Calculated properties

- rhombohedral LiNbO3 (R3c), (11-20)-oriented surface, 10.3 Å thick layer: optB88-vdW ionization potential 7.22 eV
- AlN, (11-20)-oriented surface, 7.8 Å thick layer: HSE06@PBE ionization potential 6.58 eV [observed: AlN (P63mc): ionisation energy 9.5 eV (air-exposed epitaxial film, unchanged after sputter and anneal, synchrotron ARUPS)]
- ordered Si0.5Ge0.5 (P63mc), (10-10)-oriented surface, slab thickness 6.8 Å, H-passivated: PBE ionization potential 4.52 eV
- As2Sb2Br3Cl3I6, sheet: MS2 (remark: doubtful) ionization potential 6.95 eV
- TiO2 (P6222), (11-20)-oriented surface, 6.7 Å thick layer: HSE06 ionization potential 7.90 eV [observed: TiO2 (anatase, I41/amd): ionisation energy 7.3 eV (valence band maximum relative to vacuum)]
- CuPt-ordered In0.5Al0.5P (R3m), (11-20)-oriented surface, 6.1 Å thick layer: HSE06@PBE ionization potential 5.88 eV
- Sr2NF, (11-20)-cut slab, ≈8-Å-thick layer, film plane {110} in the underlying cubic frame, outermost F exchanged for Cl: PBEsol ionization potential 2.55 eV
- ScInGa2O6 (P-3m1), (10-10)-oriented surface, 5.7 Å thick layer: PBE ionization potential 6.76 eV
- ordered In0.25Ga0.5Al0.25As (R3m), (11-20)-oriented surface, 10.3 Å thick layer: AM05 ionization potential 4.88 eV
- wurtzite SiC, (11-20)-oriented surface, slab thickness 9.2 Å, H-passivated: HSE06@PBE ionization potential 5.70 eV
- wurtzite GaP (P63mc), (11-20)-oriented surface, 11.6 Å thick layer: PBE ionization potential 5.41 eV [observed: GaP (F-43m): ionisation energy 6.01 eV]
- CsRbPtCl6 (F-43m), (110) surface, 11.0 Å film: HSE06@PBE ionization potential 7.90 eV